Calculated properties

| compound | theory | remark | energy change on dissociation at 0 K [eV] |
|---|---|---|---|
| gas-phase dissociation GeMe(NMe2)⁻ → Ge(NMe2)⁻ + CH3 | ωB97M-V//ωB97X-D3(BJ) | not checked against measurements; a ground state's spin is unsure | 2.49 |